Computed values

1. cubic AgPtScZn (F-43m): PET-OMat-S (machine-learned potential) shear modulus (VRH average) 20.31 GPa, Young's modulus (Voigt–Reuss–Hill average) 57.53 GPa, elastic tensor component C11 123.6 GPa, elastic tensor component C12 109.6 GPa, elastic tensor component C44 39.95 GPa, Poisson's ratio (Hill) 0.416
2. orthorhombic C2CuLa (Amm2): PET-OMat-S (machine-learned potential) shear modulus (VRH average) 58.20 GPa, Young's modulus (Voigt–Reuss–Hill average) 150.8 GPa, Poisson's ratio (Hill) 0.296, polycrystalline longitudinal elastic wave velocity v_l 5.554 km/s, transverse sound velocity v_t of the polycrystalline aggregate 2.992 km/s, Debye characteristic temperature from elastic data 408.2 K
3. tetragonal CdMg2S3 (I-4m2): GGA-PBEsol shear modulus (VRH average) 17.79 GPa, Young's modulus (Voigt–Reuss–Hill average) 48.52 GPa, elastic tensor component C11 90.16 GPa, elastic tensor component C12 36.74 GPa, elastic tensor component C13 52.81 GPa
4. monoclinic AgScSe3Zn (Cm): GGA-PBEsol shear modulus (VRH average) 7.78 GPa, Young's modulus (Voigt–Reuss–Hill average) 22.35 GPa, Poisson's ratio (Hill) 0.435, polycrystalline longitudinal elastic wave velocity v_l 3.687 km/s, transverse sound velocity v_t of the polycrystalline aggregate 1.248 km/s
5. monoclinic As3Ba2BiFe2Rh2 (C2): MACE-MPA-0 (machine-learned potential) (remark: doubtful: it relaxed to a cell whose proportions differ from the given one's by over 8%) shear modulus (VRH average) 22.25 GPa, Young's modulus (Voigt–Reuss–Hill average) 59.15 GPa, Poisson's ratio (Hill) 0.329, polycrystalline longitudinal elastic wave velocity v_l 3.397 km/s, transverse sound velocity v_t of the polycrystalline aggregate 1.715 km/s, Debye characteristic temperature from elastic data 202.7 K
6. rhombohedral Ca2CdO6Te (R3): GGA-PBEsol shear modulus (VRH average) 42.61 GPa, Young's modulus (Voigt–Reuss–Hill average) 113.7 GPa, elastic tensor component C11 210.1 GPa, elastic tensor component C12 116.5 GPa, elastic tensor component C13 74.78 GPa
7. trigonal Cd2Pt3 (P-3m1): PET-MAD-S 1.6 (machine-learned potential) shear modulus (VRH average) 46.32 GPa, Young's modulus (Voigt–Reuss–Hill average) 126.5 GPa, elastic tensor component C11 204.4 GPa, elastic tensor component C12 109.2 GPa, elastic tensor component C13 134.3 GPa, elastic tensor component C33 265.5 GPa
8. tetragonal Ru2ZnZr (P4/mmm): SevenNet-0 (machine-learned potential) shear modulus (VRH average) 32.08 GPa, Young's modulus (Voigt–Reuss–Hill average) 90.06 GPa, elastic tensor component C11 200.1 GPa, elastic tensor component C12 130.8 GPa, elastic tensor component C13 131.8 GPa, elastic tensor component C33 214.3 GPa
9. KLiS (P-6m2): PET-MAD-S 1.6+D3(BJ) (machine-learned potential) shear modulus (VRH average) 21.42 GPa, Young's modulus (Voigt–Reuss–Hill average) 51.97 GPa, elastic tensor component C11 70.66 GPa, elastic tensor component C12 19.43 GPa, elastic tensor component C13 10.01 GPa, elastic tensor component C33 55.35 GPa
10. orthorhombic Ag2Ta (Cmcm): PET-OMat-S (machine-learned potential) shear modulus (VRH average) 34.95 GPa, Young's modulus (Voigt–Reuss–Hill average) 96.35 GPa, Poisson's ratio (Hill) 0.379, polycrystalline longitudinal elastic wave velocity v_l 3.787 km/s, transverse sound velocity v_t of the polycrystalline aggregate 1.675 km/s, Debye characteristic temperature from elastic data 216.2 K
11. Ir2Rh2Cu (Cm): PET-OMat-S (machine-learned potential) shear modulus (VRH average) 123.5 GPa, Young's modulus (Voigt–Reuss–Hill average) 318.1 GPa, largest normal-mode wavenumber at the simulation cell's Brillouin-zone center 214.2 1/cm, Poisson's ratio (Hill) 0.288, polycrystalline longitudinal elastic wave velocity v_l 5.143 km/s, transverse sound velocity v_t of the polycrystalline aggregate 2.805 km/s
12. trigonal CaCd2Sb2 (P-3m1): GGA-PBEsol shear modulus (VRH average) 19.56 GPa, Young's modulus (Voigt–Reuss–Hill average) 51.24 GPa, elastic tensor component C11 82.30 GPa, elastic tensor component C12 34.54 GPa, elastic tensor component C13 25.92 GPa, elastic tensor component C33 69.82 GPa
13. tetragonal CaO2Sr (P4/nmm), (2,2) superlattice: PET-MAD-S 1.6 (machine-learned potential) shear modulus (VRH average) 65.73 GPa, Young's modulus (Voigt–Reuss–Hill average) 159.7 GPa, Poisson's ratio (Hill) 0.215, polycrystalline longitudinal elastic wave velocity v_l 6.533 km/s, transverse sound velocity v_t of the polycrystalline aggregate 3.936 km/s, Debye characteristic temperature from elastic data 518.3 K
14. trigonal Ag2MgSi2Sr (P-3m1): PET-OMat-S (machine-learned potential) shear modulus (VRH average) 26.14 GPa, Young's modulus (Voigt–Reuss–Hill average) 68.32 GPa, elastic tensor component C11 121.5 GPa, elastic tensor component C12 52.05 GPa, elastic tensor component C13 29.88 GPa, elastic tensor component C33 81.75 GPa
15. rhombohedral AsTe2Tl (R3m): GGA-PBEsol shear modulus (VRH average) 20.00 GPa, Young's modulus (Voigt–Reuss–Hill average) 51.27 GPa, elastic tensor component C11 64.41 GPa, elastic tensor component C12 25.20 GPa, elastic tensor component C13 27.98 GPa, elastic tensor component C33 61.34 GPa
16. Ti3Mo2Co (P4/mmm): EAM (force field) shear modulus (VRH average) 67.73 GPa, Young's modulus (Voigt–Reuss–Hill average) 177.2 GPa, elastic tensor component C11 224.3 GPa, elastic tensor component C12 123.7 GPa, elastic tensor component C13 125.7 GPa, elastic tensor component C33 192.2 GPa
17. CuAsS (Pmn21): SevenNet-l3i5 (machine-learned potential) shear modulus (VRH average) 21.00 GPa, Young's modulus (Voigt–Reuss–Hill average) 58.06 GPa, Poisson's ratio (Hill) 0.383, polycrystalline longitudinal elastic wave velocity v_l 4.541 km/s, transverse sound velocity v_t of the polycrystalline aggregate 1.979 km/s, Debye characteristic temperature from elastic data 255.8 K
18. tetragonal CaGePtSi2 (I4mm): PET-OMat-S (machine-learned potential) shear modulus (VRH average) 28.49 GPa, Young's modulus (Voigt–Reuss–Hill average) 77.49 GPa, elastic tensor component C11 113.3 GPa, elastic tensor component C12 75.38 GPa, elastic tensor component C13 77.81 GPa, elastic tensor component C33 149.4 GPa
19. cubic GaMgYZn (F-43m): GGA-PBEsol shear modulus (VRH average) 37.47 GPa, Young's modulus (Voigt–Reuss–Hill average) 94.19 GPa, elastic tensor component C11 105.6 GPa, elastic tensor component C12 44.04 GPa, elastic tensor component C44 42.72 GPa, Poisson's ratio (Hill) 0.257
20. monoclinic Br2Cl2CsOV (C2): PET-OMAD-S (machine-learned potential) shear modulus (VRH average) 3.34 GPa, Young's modulus (Voigt–Reuss–Hill average) 8.76 GPa, largest normal-mode wavenumber at the simulation cell's Brillouin-zone center 1037 1/cm, Poisson's ratio (Hill) 0.312, polycrystalline longitudinal elastic wave velocity v_l 1.861 km/s, transverse sound velocity v_t of the polycrystalline aggregate 0.973 km/s
21. BaSrInRh3O8 (R3m): PBE0-1/3 shear modulus (VRH average) 34.12 GPa, Young's modulus (Voigt–Reuss–Hill average) 94.33 GPa, elastic tensor component C11 241.8 GPa, elastic tensor component C12 106.4 GPa, elastic tensor component C13 77.30 GPa, elastic tensor component C33 207.2 GPa
22. orthorhombic C4TiV3 (Cmmm): MACE-MPA-0 (machine-learned potential) shear modulus (VRH average) 193.2 GPa, Young's modulus (Voigt–Reuss–Hill average) 484.0 GPa, Poisson's ratio (Hill) 0.252, polycrystalline longitudinal elastic wave velocity v_l 10.21 km/s, transverse sound velocity v_t of the polycrystalline aggregate 5.875 km/s, Debye characteristic temperature from elastic data 926.2 K
23. η-N2Ti3: SevenNet-0 (machine-learned potential) shear modulus (VRH average) 68.70 GPa, Young's modulus (Voigt–Reuss–Hill average) 181.0 GPa, elastic tensor component C11 330.8 GPa, elastic tensor component C12 135.7 GPa, elastic tensor component C13 71.11 GPa, elastic tensor component C33 284.9 GPa
24. orthorhombic Co4SnY (Cmmm): PET-OMat-S (machine-learned potential) shear modulus (VRH average) 49.33 GPa, Young's modulus (Voigt–Reuss–Hill average) 128.1 GPa, largest normal-mode wavenumber at the simulation cell's Brillouin-zone center 284.9 1/cm, Poisson's ratio (Hill) 0.299, polycrystalline longitudinal elastic wave velocity v_l 4.653 km/s, transverse sound velocity v_t of the polycrystalline aggregate 2.493 km/s